Computed values

Q: What does B2GP-PLYP-D3(BJ)//ωB97X-D3(BJ) give for gaseous VCl3(SMe) (name: trichloro(methanethiolato)vanadium) (remark: not checked against measurements)?
A: The ionization energy without geometry relaxation is 7.87 eV, the adiabatic ionization energy is 7.88 eV, the EA (vertical) is 2.53 eV and the EA_ad is 3.02 eV.

Task: estimate the r²SCAN+rVV10 result for a single Cl atom on hydroxylated monoclinic-phase HfO2(001) with a bridging OH density of 7.6 nm⁻² (coverage 0.95 per nm²).
Answer: adsorbate charge state from Bader charge analysis (net charge, electron gain negative) -0.46 e, VL shift upon adsorption 0.18 eV and unsigned net spin moment of the adsorbate by Hirshfeld population analysis 0.37 Bohr magnetons

Q: What does r²SCAN give for a Ga atom (bonded to 5 O; 2.67 Å from the defect) at interstitial H (charge -1; as a hydroxyl; nearest metals Zn at 2.3 Å, Ga at 2.3 Å, In at 2.6 Å, Ga at 2.7 Å and Ga at 3.2 Å) in amorphous InGaZnO4 (a-InGaZnO4) (remark: not checked against measurements; a learned potential made the glass; it may ionize in a larger cell; metals trap two of the electrons, and in HSE06 such forms are almost never as stable as charge +1; includes a lasting rearrangement of the glass; without the cell's charged background, about 0.2 eV higher per unit of positive charge; with the core hole its sign may differ)?
A: The Ga 1s binding energy shift in the initial-state approximation, relative to the Ga mean in the pristine film is -0.06 eV and the initial-state chemical shift of the Ga 1s XPS binding energy from the same atom's defect-free value is 0.03 eV.

Q: What does optB88-vdW//rev-vdW-DF2 give for SiCl2(ads) on Rh(111) (remark: the same calculation in rev-vdW-DF2 missed its lab check)?
A: The adsorption energy E_ads (negative = bound) is -3.34 eV and the formation energy referenced to gas-phase HCl, SiH4 and H2 is -3.59 eV.

Q: What does r²SCAN+rVV10 give for adsorbed PH3 on β-Si3N4(0001) terminated with 6.0 F plus 6.0 NH per nm² (coverage 0.67 per nm², intact)?
A: The adsorbate charge state from Bader charge analysis (net charge, electron gain negative) is 0.05 e and the VL shift upon adsorption is -0.19 eV.

Task: estimate the PBEsol result for the band of the bend of OH bonded to Si (mixed with the Si-O stretch of OH bonded to Si; the lower in wavenumber of 2 such; 3 modes per cell) at the reacting site before the step O-H* + SiH3(NiPr2) → O-SiH3* + HNiPr2 on (101)-oriented alpha-cristobalite SiO2 with 4.9 Q3 Si-OH surface sites per nm² (1.6 nm² cell) (remark: not checked against measurements; rough, from few k-points).
Answer: IR intensity per cell summed over both in-plane directions 250 km/mol

Task: estimate the r²SCAN+rVV10 result for the ligand transfer F* + Hacac → acac* + HF, which hands acac to a top Zr atom (originally bonded to 6 F) on beta-ZrF4 (100) (1.54 nm² cell) (remark: this method missed its lab check on barriers).
Answer: ΔE‡ relative to the adsorbed state 0.65 eV, energy of the TS referenced to the separated reactants -1.29 eV, reverse barrier height referenced to the adsorbed products 0.23 eV and E_a,overall (largest rise from any state to a later one, incl. desorption) 0.94 eV

Q: What does HSE06 give for substitutional In complexed with substitutional Sn in Si-I (charge 0, spin 1/2, about C3v symmetry, nucleus: Si with 3 Si at 2.33 to 2.35 Å and 1 In at 2.51 Å, 4.14 Å from the atom with the most spin, mean of 3 alike)?
A: The Voronoi spin population of the atom is 0.029 electrons, the local p-channel spin population (PAW-sphere projection) is 0.010 electrons and the N_d↑ − N_d↓ in the atom's PAW sphere is 0.002 electrons.

Q: What does scalar-relativistic Hartree-Fock give for an isolated pair of neutral Cr and Zr atoms (lowest electronic state found, relative to the separate atoms) (remark: not checked against measurements)?
A: The interatomic potential at 0.25 Å is 9907.6 eV, the interatomic potential at 0.3 Å is 6595.2 eV, the interatomic potential at 0.35 Å is 4397.8 eV, the interatomic potential at 0.4 Å is 3040.7 eV, the interatomic potential at 0.45 Å is 2186.6 eV and the interatomic potential at 0.5 Å is 1607.1 eV.

Q: What does rev-vdW-DF2 give for a (011)-oriented IrSi surface [Pnma] (outer planes as cut: Ir2/Ir2/Si2/Si2 at depths of 0.0/0.3/1.1/2.1 Å, axes: 5.6 × 3.3 × 6.3 Å) (remark: not checked against measurements)?
A: The surface energy γ (at mid-range chemical potentials) is 3.02 J/m2, the surface energy γ (Si-poor limit) is 2.71 J/m2 and the surface energy γ (Si-rich limit) is 3.33 J/m2.

Task: estimate the RPBE//rev-vdW-DF2 result for the reaction SiCl2OH* → SiCl2* + OH* on Si-terminated tetragonal WSi2(112) (remark: not checked against measurements).
Answer: ΔE of reaction with adsorbates at infinite separation -0.35 eV

Q: What does RPBE//rev-vdW-DF2 give for the reaction AlH2I* → AlHI* + H* on Al/Rh-terminated RhAl(110)?
A: The apparent activation barrier, referenced to the gas-phase reactant is -2.60 eV.

Q: What does PBEsol on HSE06 geometries give for the mean line of the regular Ge atoms inside the Si0.75Ge0.25 in a stack of relaxed-Si0.75Ge0.25(001)/SiO2 heterostructure (remark: one small model of the interface; the alloy is an ordered stand-in)?
A: The atom-to-atom standard deviation σ of the Ge 2p chemical shift (initial state) is 0.03 eV.

Q: What does HSE06 give for V_O + S near the interface of a-HfO2 on a-InGaZn4O7 (0.6 Å into the amorphous InGaZn4O7 from interface 1) (remark: one site in one model; not checked against measurements)?
A: The energy released on binding a free S atom, with the defect in charge state +1 both before and after is 3.25 eV and the energy released on binding a free S atom, with the defect in charge state 0 both before and after is 4.78 eV.

Q: What does ωB97M-V/C-PCM//B3LYP-D4 give for the aqueous cleavage of the Ga-N bond of Ga(OH)2(H2O)-NH2 (a cluster model of GaN) by acid hydrolysis with H3O⁺ (3 further explicit waters, etchant at 1 mol/L, hydrolysis) (remark: this method missed its lab check; the change with temperature is unreliable; the metal has fewer neighbors than in many solids, so may react far more easily than its film; the metal may hold too few waters; ωB97M-V's barriers on metals are below measured ones)?
A: The log10(k_Eyring/s⁻¹) per bond at 80 °C with 1 mol/L etchant is 6.7 and the log10(k_Eyring/s⁻¹) per bond at 160 °C with 1 mol/L etchant is 6.0.

Task: estimate the HSE06 on r²SCAN+rVV10 geometries result for polar o-Hf0.5Zr0.5O2 with 6.25% of the cations replaced by Gd and 1.56% of the O sites left vacant as compensation ((111) film at 0% biaxial strain, one quasi-random Hf15Zr15Gd2O63 cell) (remark: not checked against measurements; 4f levels left out).
Answer: computed band gap (counting any defect levels) 4.87 eV